{"compound": "Mn5Ir2PtTe2", "space_group": "P4/nmm, No. 129", "system": "transition: Néel", "method": "PBE force theorem", "paramagnetic Curie temperature θp (force theorem) [K]": -1382, "width of the magnon spectrum from force-theorem calculations [meV]": 198, "magnon speed vm (force theorem) [km s⁻¹]": 34.5}